PBEsol+SOC predicts that the (001) facet of B1 CrN (6.1 Å thin film) (remark: not the ground state) has an electronic density of states near the Fermi level (within about 0.2 eV) of 0.776 states/eV per atom, a maximum spin magnetic moment on a single atom of 1.964 Bohr magnetons and a magnitude of the largest atomic orbital magnetic moment of 0.032 Bohr magnetons. DFT (PBEsol) predicts that tetragonal MnBiO4 [I4_1/amd] has a maximum spin magnetic moment on a single atom of 1.506 Bohr magnetons. DFT (PBEsol) predicts that tetragonal RhNiP [P4/nmm] has an electronic density of states near the Fermi level (within about 0.4 eV) of 0.209 states/eV per atom. DFT (PBEsol) gives As substituting for Li in ferroelectric LiNbO3 [R3c] (1 in 8) a computed max. energy gap near E_F of 2.123 eV and a computed gap between the highest occupied and lowest unoccupied levels of 0.000 eV. Measurements on undoped LiNbO3 (R3c) find an optical gap of 3.78 eV. r2SCAN meta-GGA predicts that calcium incorporated on the barium sublattice (Ca_Ba) (9-fold site) in trigonal Ba3SrPt2O9 [P-3m1] (1 out of 6) has an electronic density of states near the Fermi level (within about 0.4 eV) of 0.661 states/eV per atom. DFT (PBEsol) predicts that the (110) facet of tetragonal CsKPdH2 [I4mm] (12.0 Å thin film) has an E_vac − E_CBM of 1.67 eV. DFT-LDA predicts that sulfur incorporated on the phosphorus sublattice (S_P) in tetragonal TaP [I4_1md] (1 out of 18) (remark: doubtful: it includes the strain energy of another functional's geometry) has a substitutional energy of -0.38 eV. HSE06 hybrid DFT predicts that the (110) facet of monoclinic Mn2Ag2AsS6 [C2/m] (5.1 Å thin film) (remark: not the ground state; doubtful) has a computed E_gap of 0.20 eV. optB88-vdW predicts that Y substituting for La in LaIrAl6 [P4/mmm] (1 in 4) has an electronic density of states near the Fermi level (within about 0.4 eV) of 0.325 states/eV per atom. AM05 predicts that a neutral vacant gallium site (Vac_Ga) (site 2 of 2) in cubic Ga2O3 [Ia-3] (40 atoms/cell) has a total spin magnetic moment of the cell of 3 Bohr magnetons and a maximum spin magnetic moment on a single atom of 0.241 Bohr magnetons. HSE06 hybrid DFT gives germanium incorporated on the tin sublattice (Ge_Sn) in monoclinic SnTi3O7 [P2_1/m] (1 out of 4) a cell length a of 6.554 Å, a length of lattice vector b of 3.758 Å, a cell length c of 10.74 Å, an average distance from the impurity site to the 5 nearest atoms of 2.335 Å and a change in average atomic volume of -0.222 %. r2SCAN meta-GGA predicts that Pd substituting for Co in TaCoAl5 [P4/mmm] (1 in 4) has an electronic density of states near the Fermi level (within about 0.4 eV) of 0.447 states/eV per atom. HISS predicts that monoclinic WAlO4 [P2_1/c] has an electronic density of states near the Fermi level (within about 0.4 eV) of 0.217 states/eV per atom. r2SCAN meta-GGA predicts that magnesium incorporated on the gallium sublattice (Mg_Ga) in MAX-phase Nb2GaC (1 out of 8) has a cell length a of 3.133 Å, a cell length c of 13.73 Å, an average distance from the impurity site to the 12 nearest atoms of 3.020 Å and a change in average atomic volume of 0.949 %. r2SCAN meta-GGA predicts that neutral interstitial oxygen (O_i) in tetragonal TaNi14Zn [P4/mmm] (32 atoms/cell) has a maximum change in position of a host atom of 0.293 Å. MACE-MPA-0 (machine-learned potential) predicts that triclinic ordered SrTe0.75Se1.25 [P1] has a bulk modulus of 29 GPa. r²SCAN+rVV10 predicts that the (101) facet of tetragonal Y2Ti2O5S2 [I4/mmm] (7.4 Å thin film) has a surface energy γ of 1.20 J/m2. HSE06 hybrid DFT gives the (001) facet of tetragonal VOF [P4_12_12] (7.6 Å thin film) a total magnetic moment per atom of 0.67 μ_B/atom. DFT (PBEsol) predicts that the (11-20) facet of trigonal ordered Cd0.5Hg0.5S [P3m1] (6.2 Å thin film) has an avg. NN distance r_NN of 2.456 Å, an extent of the slab's atomic coordinates along the surface normal of 4.418 Å and a shortest interatomic distance of 2.410 Å. PBEsol+D3(BJ) predicts that bismuth incorporated on the tin sublattice (Bi_Sn) in tetragonal Cd2SnGeP4 [I-4] (1 out of 4) (remark: doubtful) has a total spin magnetic moment of the cell of 0.025 Bohr magnetons and a maximum spin magnetic moment on a single atom of 0.002 Bohr magnetons. r2SCAN meta-GGA gives a neutral Ir vacancy in Sr2CaLaIr [P4/mmm] (30-atom cell, from the pure elements) a formation energy E_f of 1.16 eV. HSE06 hybrid DFT gives the (110) facet of tetragonal Cs4CrTe4 [I-42m] (5.3 Å thin film) (remark: doubtful: the step to a band edge, which was taken from another method's bands, may not hold here) a computed E_gap of 0.98 eV. HISS gives the (110) facet of orthorhombic LuZn2 [Imma] (5.5 Å thin film) (remark: doubtful: it includes the strain energy of another functional's geometry) a surface energy γ of 1.56 J/m2. HSE06 hybrid DFT gives a (100) film of BaCuSF (about 8 Å thick, with Cl for the outermost F) an ionization potential (IP) of 5.29 eV.